Simulation summary

Task: estimate the GGA-PBEsol result for TiSnSrBaO6 in Pmm2.
Answer: formation energy -2.77 eV/atom

Task: estimate the PET-MAD-S 1.6 (machine-learned potential) result for Pb5Cl2Br8 in P4/n.
Answer: formation energy -1.24 eV/atom